{"formula": "Co3 Ru2", "case": "film with its surfaces parallel to the (100) planes, thickness ≈ 11 Å, indexed as {211} in the underlying cubic cell", "xc": "r²SCAN", "net magnetization [μB per atom]": 1.4}